dimerized Si$_{0.5}$Ge$_{0.5}$(100)-(2×1) with all dimer atoms singly capped by fluorine, etch step (*Ge)2(*GeF)SiF + F2(g) → (*Ge)(*GeF)SiF2 + *GeF (F2 breaking the Si-Ge back bond), reacting Si: initial d(Si-F) = 1.59 Å, d(Si-Ge) = 2.38, 2.38, 2.46 Å, 2.38 Å bond broken, 1.22 nm² supercell by r²SCAN+rVV10 (remark: one random arrangement of the alloy) => Si–F distance of the newly created bond at the product geometry 1.58 angstrom, Ge–F distance of the newly created bond at the product geometry 1.80 angstrom